Q: What does PBEsol give for YScGa2N4 [R-3m]?
A: The formation energy from the elements is -1.00 eV per atom.